formula, symmetry, method, remark, formation energy [eV per atom]
CoCu3, Cmmm, optPBE-vdW, doubtful: it includes the strain energy of another functional's geometry, 0.14
manganese niobate, "P4₂/mnm, No. 136", PBEsol, -, -2.43
PtZn2Ge, P63/mmc, MACE-MPA-0 (machine-learned potential), -, -0.29
SrPd2GeP, I4mm, MS0, doubtful: it includes the strain energy of another functional's geometry, -0.79